| Crystal | System | Method | Remark | Result |
|---|---|---|---|---|
| NiAl (CsCl prototype), Σ5 (310)[001] symmetric tilt GB, Zr on Ni site | 1 solute atom per 0.78 nm² | r²SCAN | not checked against measurements; the host has moments that may be an artifact | solute-induced change in the work of separation per solute atom in the Rice-Wang model, solute staying where cleavage leaves it (negative = embrittling) 0.06 eV; ΔW_sep (solute at its as-cleaved surface site) 0.01 J/m2; E(solute at its as-cleaved free-surface site) − E(solute substituted in bulk NiAl) -2.61 eV |
| side-chain bond scission in cyclo[C(C(CH2)(CH3))CHCHC(CH3)(O)CHCH]* to form cyclo[C(C(CH)(CH3))CHCHC(CH3)(O)CHCH]* and H* on Ru(10-11) | - | rev-vdW-DF2 | - | TS C···H distance (bond cleavage) 1.62 Å; absolute value of the transition-state imaginary frequency, frozen slab 896 cm^-1; Q_ads^TS (Bader, net) -1.31 e; zero-point energy contribution to the forward activation barrier -0.14 eV |
| orthorhombic PbZrO3 | Be-on-Pb substitution, at the 4g position with 4 O nearest neighbors at 2.50 Å on average | DD-RSH-CAM | this charge state isn't settled | nearest-neighbor Be-O distance (charge state +2) 1.52 Å; magnitude of the Be displacement from its lattice site for defect charge +2 1.87 Å; nearest-neighbor Be-O distance (charge state 0) 1.54 Å; magnitude of the Be displacement from its lattice site for defect charge 0 1.40 Å; nearest-neighbor Be-O distance (charge state -2) 1.53 Å; magnitude of the Be displacement from its lattice site for defect charge -2 1.56 Å |
| (Zn, Si)-codoped w-AlN with Zn on 8.33% and Si on 8.33% of cation sites | (0001) film, equibiaxial strain +3%, one SQS realization, cell contents Al40Zn4Si4N48 | LDA | the same calculation in r2SCAN+rVV10 missed its lab check | thickness-extensional coupling factor squared, k_t² 15.9 % |
| amorphous SiO2 with 4.1 OH per nm² | reaction O-[C3H9Si]* + MoO2Cl2 → O-MoOCl2(O[C3H9Si])* at a full inhibitor layer of (dimethylamino)trimethylsilane (bound by SiMe3(NMe2) + H* → SiC3H9* + C2H7N; 2.8 per nm²), 1.45 nm² cell, gas at 10 Pa | transition-state theory on optB88-vdW//r2SCAN+rVV10 | not checked against measurements; an unconfirmed saddle; one patch of a glass that a learned potential made; the product can fall back, so it assumes a further step that takes 1 s; the slab has a lower form; with estimated vibrations | log10(r_net / s⁻¹) per site at 250 °C, competing reactions neglected -11.0; log10(r_net / s⁻¹) per site at 400 °C, competing reactions neglected -11.6; log10(r_net / s⁻¹) per site at 550 °C, competing reactions neglected -12.0 |
| Cu (111), bare | reaction RuO4 → RuO3* + O* at a full inhibitor layer of 1,3-dimethylimidazol-2-ylidene (bound by IMe → C5H7N2* + ½ H2; 3.4 per nm²), less one molecule per cell,, 1.48 nm² supercell, gas pressure 10 Pa | transition-state theory on rev-vdW-DF2//r2SCAN+rVV10 | not checked against measurements; the inhibitors move aside, over an unknown barrier; the product can fall back, so it assumes a further step that takes 1 s; with estimated vibrations | log10(r_net / s⁻¹) per site at 150 °C, competing reactions neglected -4.9; log10(r_net / s⁻¹) per site at 250 °C, competing reactions neglected -3.8; log10(r_net / s⁻¹) per site at 350 °C, competing reactions neglected -3.1 |
| second transition state in the aqueous cleavage of the Si-N bond of Si(NHSiH3)2F-NHSiH3 (a cluster model of silicon nitride) by F⁻ with NH4⁺ | 3 further explicit waters, etchant at 1 mol/L, its parts already together, associative path; at this point: H transfer | ωB97M-V/SMD//B3LYP-D4 | - | Wiberg bond order between the central Si and the leaving N 0.58; intrinsic atomic orbital (IAO) charge on the Si center 1.82 e; IAO charge q(N) of the leaving atom -1.04 e |
| bare (010) surface plane of NiSi (Pnma indexing, shortest cell edge along b) | reaction MoOCl4 → MoOCl3* + Cl*, simulation cell cross-section 1.13 nm² | r2SCAN+rVV10 | this method missed its lab check on barriers; a structure isn't fully relaxed; the path was followed in a higher electronic state; the slab has a lower form | ETS − EIS, with the adsorbed state as initial state (IS) 0.36 eV; ETS relative to the separated reactants -4.28 eV |